DFT results

DFT-r2SCAN run on IrPt4Ni3 [I4/mmm] finished: E_f = -0.06 eV/atom
PBEsol+D3(BJ) run on CaCu2Al [P63/mmc] (remark: doubtful: it includes the strain energy of another functional's geometry) finished: E_f = -0.17 eV/atom
DFT-r2SCAN run on AlInS6Zn3 [R3, no. 146] finished: E_f = -0.98 eV/atom
r²SCAN-L run on Hf4N4Zr [I4/m, no. 87] (remark: doubtful: it includes the strain energy of another functional's geometry) finished: E_f = -1.71 eV/atom